First-principles data

PrAl2Si2 (space group P-3m1), (10-13) surface
functional: r²SCAN+rVV10
surface energy γ: 1.06 J/m^2

ScInTe₃ (space group R3m, No. 160), (10-17) facet
functional: r²SCAN+rVV10
surface energy γ: 0.52 J/m^2

gittinsite (CaZrSi₂O₇), (20-1) facet
functional: r²SCAN+rVV10
remark: may be polar
surface energy γ: 1.97 J/m^2

BaMgCoN₂ (space group C2/m, No. 12), (20-1) facet
functional: DFT-r2SCAN
surface energy γ: 0.38 J/m^2

LaCu₂In₂ (space group C2/m, No. 12), (310) facet
functional: r²SCAN+rVV10
surface energy γ: 1.04 J/m^2

Ca2GaSbN4 (space group Pmn21), (010) surface
functional: DFT-r2SCAN
surface energy γ: 0.98 J/m^2

La₅Pt₂O₁₂ (space group C2/m, No. 12), (11-2) facet
functional: DFT-r2SCAN
surface energy γ: 0.86 J/m^2

LiAlSe₂ (space group Pna2₁, No. 33), (100) facet
functional: DFT-r2SCAN
surface energy γ: 0.53 J/m^2

Hf₃ZrO₈ (space group P1, No. 1), (001) facet
functional: DFT-r2SCAN
surface energy γ: 1.65 J/m^2

Ba3Au2Sn3 (space group Cmcm), (010) surface
functional: DFT-PBEsol
surface energy γ: 0.42 J/m^2

Mn (space group Im-3m, No. 229), (321) facet
functional: DFT-r2SCAN
surface energy γ: 1.72 J/m^2

LiNiPO₄ (space group Cmcm, No. 63), (010) facet
functional: r²SCAN+U
surface energy γ: 0.86 J/m^2